Calculated properties

When rhombohedral CuNi₂GeO₆ (R3, no. 146) is calculated with HSE06, the calculated band gap is 0.14 eV.